Formula; Space group; Method; Volume [Å³/atom]
SnTaSeTe3; P3m1; rev-vdW-DF2; 28.1
ordered Cs0.5K0.5I; P-3m1; GGA-PBEsol; 49.6